## alpha-hafnium oxide phosphate
G0W0 with the Bethe-Salpeter equation (from r²SCAN) results
remark: estimated for the indirect exciton, with the direct one at 6.90 eV
theoretical optical bandgap at the G0W0/BSE level: 6.74 eV

## MgB2C2 [Pnnm]
G0W0 with the Bethe-Salpeter equation (from r²SCAN) results
remark: estimated for the indirect exciton, with the direct one at 2.62 eV
theoretical optical bandgap at the G0W0/BSE level: 2.19 eV